Calculations on CuMg₂ScO₄ (P-3m1, no. 164) with r²SCAN yield a volume of 12 Å³ per atom.
Calculations on NaGaSi₂O₆ (Pbcn, no. 60) with r²SCAN yield a density of 3.90 g/cm³, an energy above competing phases of 23 meV/atom and a cohesive energy of 5.70 eV/atom.
Calculations on BeCo₂₃O₂₄ (P1, no. 1) with r²SCAN+U (remark: the magnetic order is undecided) yield a largest atomic moment of 2.47 μB, a magnetisation of 0.06 T and a lead of parallel spins over the best other order of -56 meV per magnetic atom.
With r²SCAN+rVV10, we obtain for the (001) face of CaCdP₂S₆ (C2, no. 5) a semilocal ionisation energy of 6.80 eV and a semilocal electron affinity of 3.83 eV.